First-principles data

We ran r2SCAN on Si3O3N2 [Ima2] and found that its volume is 12 Å³/atom.